Calculated properties

dielectric-dependent range-separated hybrid r²SCAN run on isolated niobium adatom on an unsupported 2H-MoS2 monolayer (remark: the same atoms are lower as another defect; a charge is only barely stable; such values missed their lab check) finished: transition level above valence band (0/-1) = 2.72 eV, transition level below conduction band (0/-1) = 0.03 eV, transition level relative to the vacuum level (0/-1) = -3.94 eV
HSE06 run on 4H-CSi, Ti-N pair (Ti_{Si}–N_{i}), lowest-energy structure taken separately for each charge (remark: the spin is unsure; its two charges lie on unlike sites or axes; not checked against measurements) finished: transition level above valence band (+1/0) = 0.56 eV, pressure coefficient of the transition level's height above the valence band (+1/0) = 6 meV/GPa, pressure coefficient of the transition level's depth below the conduction band (+1/0) = -4 meV/GPa
DD-RSH-CAM run on zircon-type HfO4Si, Rh-for-Si substitution (RhSi) (remark: less sure for a partly filled d or f shell) finished: transition level above valence band (-1/-2) = 5.13 eV, transition level below conduction band (-1/-2) = 3.76 eV, transition level above valence band (-2/-3) = 6.88 eV, transition level below conduction band (-2/-3) = 2.01 eV, transition level above valence band (-3/-4) = 7.40 eV, transition level below conduction band (-3/-4) = 1.49 eV
DD-RSH-CAM run on orthorhombic AsGeSe in Pnna, no. 52, Bi-for-Se substitution (BiSe) (remark: spin-orbit coupling matters here, and is left out; a charge may not be stable; this method missed its lab check) finished: transition level above valence band (+3/+1) = 0.00 eV, transition level below conduction band (+3/+1) = 2.46 eV
DD-r²SCAN run on ZB InP, Mo-for-In substitution (MoIn), spin-polarized, total moment 2 μB at charge state +1 and 1 μB at charge state 0 finished: transition level above valence band (+1/0) = 1.15 eV, transition level below conduction band (+1/0) = 0.33 eV
DD-r²SCAN run on sinoite (N2OSi2), Sc-for-Si substitution (ScSi), lowest-energy structure taken separately for each charge (remark: not checked against measurements) finished: transition level above valence band (0/-1) = 1.77 eV, pressure coefficient of the transition level's height above the valence band (0/-1) = 17 meV/GPa, pressure coefficient of the transition level's depth below the conduction band (0/-1) = 46 meV/GPa
HSE06 run on cubic CaF2, La-for-Ca substitution (LaCa), spin-polarized, total moment 0 μB at charge state +1 and 1 μB at charge state 0 finished: transition level above valence band (+1/0) = 8.61 eV, transition level below conduction band (+1/0) = 0.84 eV
dielectric-dependent range-separated hybrid r²SCAN run on Cr adatom on a freestanding 1T-phase HfS2 monolayer (remark: such values missed their lab check) finished: transition level above valence band (+2/+1) = 0.90 eV, transition level below conduction band (+2/+1) = 2.16 eV, transition level relative to the vacuum level (+2/+1) = -6.60 eV, transition level above valence band (+1/0) = 2.29 eV, transition level below conduction band (+1/0) = 0.77 eV, transition level relative to the vacuum level (+1/0) = -5.21 eV
HSE06 run on baddeleyite-type HfO2, Sn-Ta pair (SnHf–TaHf), net spin moment: 0 μB for charge -1, 1 μB for charge -2, metastable defect configuration for charge -1 finished: transition level above valence band (-1/-2) = 4.96 eV, transition level below conduction band (-1/-2) = 0.76 eV
r²SCAN with HSE06 band edges + a polaron self-interaction correction run on HfO4Zr in P2_1, no. 4, Li interstitial defect (Li_{i}), alloy with an ordered atomic arrangement (remark: the carriers may be the host's own; a lower state may be missing; the host's gap may be too narrow; the carriers probably lie mostly on the host's atoms) finished: transition level above valence band (+1/0) = 4.85 eV, transition level below conduction band (+1/0) = 0.86 eV
DD-r²SCAN run on α-Al2O3 in R-3c, Mg on Al's site next to interstitial H, net spin 1 μB at charge +1 and 0 μB at charge 0, in a metastable form at charge +1 (remark: one charge is never the lowest (negative U)) finished: transition level above valence band (+1/0) = 1.31 eV, transition level below conduction band (+1/0) = 8.84 eV
HSE06 run on yttrium aluminum garnet (Al5O12Y3), Au-for-Y substitution (AuY) (remark: spin-orbit coupling matters here, and is left out; less sure for a partly filled d or f shell; the host's gap may be too narrow) finished: transition level above valence band (+1/0) = 0.95 eV, transition level below conduction band (+1/0) = 5.33 eV, transition level above valence band (0/-1) = 2.53 eV, transition level below conduction band (0/-1) = 3.76 eV, transition level above valence band (-1/-2) = 3.58 eV, transition level below conduction band (-1/-2) = 2.71 eV